Calculated properties

We ran LDA on PbTe in #216 (fixed HgTe cell) and found that its DOS near E<sub>F</sub> (about ±0.2 eV) is 0.319 states/eV per atom, its mean magnitude of the group velocity on the Fermi surface is 5.624 10⁵ m/s, its elastic tensor component C<sub>11</sub> is 57.77 GPa, its elastic tensor component C<sub>12</sub> is 105.9 GPa and its elastic tensor component C<sub>44</sub> is -59.51 GPa.
We ran r2SCAN on Ni<sub>2</sub>InCuSn<sub>4</sub> in #164 and found that its DOS near E<sub>F</sub> (about ±0.2 eV) is 0.405 states/eV per atom, its arithmetic mean of the Voigt and Reuss shear moduli is 40.52 GPa, its Young's modulus (Voigt–Reuss–Hill average) is 105.2 GPa, its elastic tensor component C<sub>11</sub> is 140.4 GPa, its elastic tensor component C<sub>12</sub> is 67.34 GPa and its elastic tensor component C<sub>13</sub> is 53.64 GPa.
When WIr<sub>8</sub> in #139 is calculated with HSE06, the DOS near E<sub>F</sub> (about ±0.2 eV) is 0.531 states/eV per atom.
We ran OFR2 on Sr<sub>5</sub>LaN<sub>4</sub> in #12 (biaxial ε<sub>∥</sub> = +0.5%, (100) plane) (remark: doubtful: the average over energy may be far from the value at the Fermi level itself, and can even change the other way) and found that its DOS near E<sub>F</sub> (about ±0.2 eV) is 0.324 states/eV per atom.
When Mg<sub>3</sub>Au<sub>4</sub>Ga in #123 is calculated with HSE06, the DOS near E<sub>F</sub> (about ±0.2 eV) is 0.259 states/eV per atom.
We ran MS0 on Nb<sub>3</sub>MoRu<sub>2</sub> in #123 (-0.75% uniaxial deformation along [001]) (remark: doubtful: the k-mesh, or the interpolation on it, may be too coarse) and found that its DOS near E<sub>F</sub> (about ±0.2 eV) is 0.702 states/eV per atom.
We ran PBEsol+SOC on TiIrCoRu in F-43m and found that its DOS near E<sub>F</sub> (about ±0.2 eV) is 1.833 states/eV per atom, its highest spin moment of any atom is 1.518 μ_B and its max. abs. orbital moment on a single atom is 0.080 μ_B.
When EuSe<sub>2</sub> in #129 is calculated with r2SCAN, the DOS near E<sub>F</sub> (about ±0.2 eV) is 1.281 states/eV per atom, the DOS spin polarization near E<sub>F</sub> is 88.24 % and the highest spin moment of any atom is 6.272 μ_B.